DFT results

ZnAcPO [P4/nmm]
functional: SevenNet-l3i5 (machine-learned potential)
bulk modulus: 98 GPa

Sn2AuAgSb2 [P-4m2]
functional: HSE06 hybrid DFT
bulk modulus: 62 GPa

Sc3C [Immm]
functional: r2SCAN meta-GGA
bulk modulus: 75 GPa

Cu2NiCo3 [P-6m2]
functional: PET-OMat-S (machine-learned potential)
bulk modulus: 174 GPa

ScY2N3 [Cmc2_1]
functional: MACE-MPA-0 (machine-learned potential)
remark: doubtful
bulk modulus: 121 GPa

Ag2TlInS4 [I-4]
functional: WC
bulk modulus: 62 GPa

As5P3 [P1]
functional: vdW-DF2
bulk modulus: 24 GPa

SnGeS2Se2 [Cm]
functional: SevenNet-0+D3(BJ) (machine-learned potential)
bulk modulus: 23 GPa

Pt2B [Pnnm]
functional: DFT (PBEsol)
bulk modulus: 254 GPa

NbV5 [P-3m1]
functional: PET-OMat-S (machine-learned potential)
bulk modulus: 162 GPa

GeSi8C [Cm]
functional: GFN1-xTB (tight binding)
bulk modulus: 93 GPa

Al8Cu2Ni2WRu3 [Fmmm]
functional: PET-OMat-S (machine-learned potential)
bulk modulus: 156 GPa